{"compound": "bare anatase TiO2(101)", "system": "C atom (in C2H6N; bonded to 3 H and N; one of 2 alike) of the adsorbed product of the step Hf(NMe2)4 → Hf(NMe2)3* + NMe2*, coverage 0.86 per nm²", "method": "r²SCAN ΔSCF on r²SCAN+rVV10 geometries", "remark": "not checked against measurements; the product may have lower forms", "carbon 1s core-electron binding-energy shift relative to C bonded to 3 H and N in gaseous Hf(NMe2)4, averaged over 8 such atoms [eV]": -0.41, "ΔBE_initial(C 1s) vs. C bonded to 3 H and N in gas-phase Hf(NMe2)4, 8-atom mean [eV]": 0.95, "final-state (screening) contribution to the C 1s core-level shift relative to C bonded to 3 H and N in gaseous Hf(NMe2)4, a mean over 8 such atoms [eV]": -1.36}
{"compound": "HfSiO4", "space_group": "I41/amd", "system": "F on O's site next to F on O's site, charge +1, spin 1/2, about C2 symmetry, nucleus: O with 1 Si at 1.63 Å and 2 Hf at 2.12 to 2.26 Å, 3.49 Å from the atom with the most spin, mean of 2 alike", "method": "DFT-HSE06", "remark": "this charge is never the stable one", "¹⁷O A-tensor eigenvalue of smallest magnitude [MHz]": -0.80, "¹⁷O HFC principal value Aii (second largest in magnitude) [MHz]": -0.85, "¹⁷O A-tensor eigenvalue of largest magnitude [MHz]": -2.51, "core-polarisation term of the isotropic ¹⁷O HFCC [MHz]": 0.24}
{"compound": "GeSe glass", "system": "reaction Ge-Ge + H2S → Ge-SH + H-Ge of one molecule with one Ge-Ge bond, for a typical Ge–Ge bond of 2.72 Å, with 2 Se and 1 Ge neighbors on the attacked atom and 2 Se and 2 Ge on the leaving atom, whose other bonds make angles of 114°, 115° and 127° with this bond", "method": "transition-state theory on r²SCAN+rVV10", "remark": "not checked against measurements; a learned potential made the glass; other bonds change too; may be several orders of magnitude too high; no tunnelling or back reaction", "log₁₀ of the elementary-step rate constant in s⁻¹ once the molecule has reached the bond, at 25 °C": 9.3}
{"compound": "amorphous oxide with a metal composition of In:Ga:Zn = 1:4:1", "system": "O atom (bonded to 1 In and 2 Ga; 1.81 Å from the defect) at interstitial H (charge -1; as a hydroxyl; nearest metals Zn at 2.4 Å, Ga at 2.5 Å, Zn at 2.6 Å, Ga at 2.6 Å and In at 3.1 Å)", "method": "DFT-r2SCAN", "remark": "not checked against measurements; a learned potential made the glass; metals trap two of the electrons, and in HSE06 such forms are almost never as stable as charge +1; includes a lasting rearrangement of the glass; without the cell's charged background, about 0.2 eV higher per unit of positive charge; with the core hole its sign may differ", "initial-state O 1s binding energy relative to the average for oxygen in the defect-free film [eV]": 0.17, "O 1s binding energy shift without final-state effects, relative to the same atom in the absence of the defect [eV]": 0.47}
{"compound": "single palladium adatom on the silicon (100)-(2×1) surface with one hydrogen atom bonded to every dimer atom", "system": "including reactive configurations with the surface", "method": "rev-vdW-DF2", "remark": "the same calculation in r2SCAN+rVV10 missed its lab check; an atom lies within the surface; it reacts with the surface, and a lower structure may well be missing", "binding energy relative to the free atom (positive = bound) [eV]": 3.59}
{"compound": "monoclinic zirconium oxide", "system": "tantalum-nitrogen pair (Ta_Zr–N_O), charge -1, spin 1/2, on the O site with 4 Zr at a mean 2.21 Å, about C1 symmetry, nucleus: Ta with 6 O at 2.06 to 2.26 Å and 1 N at 2.11 Å, part of the defect and with the most spin", "method": "PBEsol on HSE06 geometries", "integrated spin magnetization in the atom's Voronoi volume [electrons]": 0.410}
{"compound": "antimony tritelluride (Sb2Te3)", "system": "Te primary knock-on atom (PKA), tetradymite structure, primary knock-on atom coordinated by 3 Sb, 140-atom simulation cell at 0 K with the r2SCAN+rVV10 lattice, recoil roughly antiparallel to one bond (about 3° off), 86° from the nearest bond direction, 122° from [0001], straight-line path passing 1.2 Å from the Te atom 3.7 Å ahead, single 11.9 eV recoil event", "method": "r²SCAN molecular dynamics", "PE at 7.85 fs, referenced to the perfect lattice [eV]": 0.17, "PE at 10.52 fs, referenced to the perfect lattice [eV]": 0.29, "PE at 15.9 fs, referenced to the perfect lattice [eV]": 0.59, "PE at 24.13 fs, referenced to the perfect lattice [eV]": 1.18, "PE at 35.54 fs, referenced to the perfect lattice [eV]": 2.39, "PE at 51.55 fs, referenced to the perfect lattice [eV]": 5.42}
{"compound": "amorphous oxide of In and Zn in the atomic ratio 1:1", "system": "O atom (neighbours Zn at 1.96 Å (which has 4 O), Zn at 1.98 Å (4 O), In at 2.09 Å (5 O), In at 2.28 Å (6 O)), pristine structure from quench run 7, 1 eV line broadening, absolute energy scale set by the measured peak of ZnO", "method": "r²SCAN with a full core hole", "remark": "not checked against measurements; a learned potential made the glass", "O K-edge XAS peak cross-section (1st of 2 peaks) [Mb]": 0.87, "oxygen K-edge photoabsorption cross section at peak 2 of 2 [Mb]": 0.98}